* ordered AgIn0.5Al0.5Te2 in I-4, #82: r2SCAN + spin-orbit coupling (remark: The undoped crystal's own electrons and holes change the coefficient by 10 μV/K or more up to 10¹⁸ per cm³ at 900 K, and the second set's often at heavier doping and lower temperature too. Those values hang on the gap, and on giving electrons and holes the same relaxation time. r2SCAN usually makes a gap too narrow. HSE06 gives these bands a gap of 1.32 eV) number density of carriers of each sign without doping at 600 K 1.3e+15 cm^-3, number density of carriers of each sign without doping at 900 K 6.6e+16 cm^-3